DFT results

| crystal | symmetry | theory | result |
|---|---|---|---|
| tetragonal SnCo2Hf2 | P4/mbm | DFT (r2SCAN) | mean net atomic charge of Hf from Bader analysis 1.45 e; mean net atomic charge of Co from Bader analysis -1.12 e; mean net atomic charge of Sn from Bader analysis -0.66 e |
| BiSeI | P21/m | r2SCAN shifted to the HSE06 gap + spin-orbit coupling | theoretical E_onset − E_g 0.18 eV; direct absorption edge (α = 10 μm⁻¹) 1.65 eV; α_dir(589 nm) 20 per μm; η_max of an ideal 0.5 μm thick solar cell (direct transitions only) 27.1 % |